DFT (r2SCAN) run on ScTi2N2 (C2/m) finished: formation energy = -1.63 eV/atom
r²SCAN+U run on Ba4MnTiO8 (Cmmm) finished: formation energy = -2.97 eV/atom
DFT (r2SCAN) run on Li3Al2CrO6 (C2/m) finished: formation energy = -2.78 eV/atom
DFT (r2SCAN) run on La5Ga2Sb2 (Cmce) finished: formation energy = -1.00 eV/atom
DFT (r2SCAN) run on CaMg2Au (Cmcm) finished: formation energy = -0.53 eV/atom
DFT (r2SCAN) run on Ti6Ni2N (C2/m) finished: formation energy = -0.67 eV/atom
DFT (r2SCAN) run on Ca3Ag3GeP2 (P-62m) finished: formation energy = -0.77 eV/atom
DFT (r2SCAN) run on Sr5La5CuNi4O20 (P1) finished: formation energy = -2.63 eV/atom